{"formula": "InGeTe3", "sg": "P-31m", "case": "sheet, 1 layer", "xc": "HSE06+D3(BJ)", "calculated energy gap [eV]": 1.6}